Calculations on In4Al2N3P3 [Cm] with vdW-DF-cx yield a near-Fermi-level density of states (DOS, window half-width ≈ 0.4 eV) of 0.108 states/eV per atom.